DFT results

PET-MAD-S 1.6 (machine-learned potential) predicts that BaF5Sc (space group #123) has a ΔHf of -4.22 eV atom⁻¹.